{"formula": "amorphous GeSe", "case": "reaction Ge-Ge + HF → Ge-F + H-Ge of one molecule with one Ge-Ge bond, at one 2.55 Å bond picked as typical, with the attacked Ge bonded to 2 Se and 2 Ge, and the leaving Ge to 3 Se and 1 Ge at angles of 105°, 115° and 132° to the bond, at the transition state", "xc": "r2SCAN+rVV10", "remark": "a learned potential made the glass", "q_Bader(attacked Ge) [e]": 0.76, "net Bader charge on the departing Ge [e]": 0.60, "q_Bader(F of the molecule) [e]": -0.77, "transferred-H Bader charge [e]": 0.55}
{"formula": "GeSe2 in non-crystalline form", "case": "reaction Ge-Se + HBr → Ge-Br + H-Se of one molecule with one Ge-Se bond, in the product, at one 2.44 Å Ge–Se bond picked for a low product, with the attacked Ge bonded to 2 Se, and the leaving Se to 2 Ge at 94° to the bond", "xc": "r2SCAN+rVV10", "remark": "a learned potential made the glass", "q_Bader(attacked Ge) [e]": 0.80, "net Bader charge on the departing Se [e]": -0.18, "q_Bader(Br of the molecule) [e]": -0.52, "transferred-H Bader charge [e]": -0.02}